First-principles data

We ran r²SCAN on Mg-site Zr in wolframite-type magnesium molybdate (P2/c, no. 13) (1 in 4) and found that its total spin moment per cell is 2 Bohr magnetons.

When S-site Ge (site 2 of 3) in titanium trisulfide (TiS3) (P21/m, no. 11) (1 in 24) is calculated with r²SCAN+D3(BJ), the total spin moment per cell is 0.000 Bohr magnetons.

We ran PBEsol on Cu-site Co in wurtz-stannite Cu2HgSiSe4 (1 in 8) and found that its total spin moment per cell is 2.074 Bohr magnetons and its maximum atom-resolved spin moment is 1.663 Bohr magnetons.

We ran r²SCAN+rVV10 on Ge substituting for O (site 1 of 3) in alpha-MoO3 (Pnma) (8.33% Ge) (remark: doubtful) and found that its total spin moment per cell is 0.258 Bohr magnetons and its maximum atom-resolved spin moment is 0.099 Bohr magnetons.